Simulation summary

tin atom replacing nickel at the Σ3 [1-10](111) symmetric tilt grain boundary in NiAl of CsCl type, Ni substitutional site, 2.6 Å off the boundary plane, 1 solute/0.57 nm² by r2SCAN meta-GGA (remark: not checked against measurements) -> E_seg relative to a substitutional site in bulk NiAl (negative if bound) -0.48 eV